1. BaLaPd2As2 in P-3m1, No. 164, neutral missing palladium atom, relative to the pure elements, supercell of 24 atoms: r2SCAN+SOC (remark: doubtful: it includes the strain energy of another functional's geometry) formation enthalpy 1.09 eV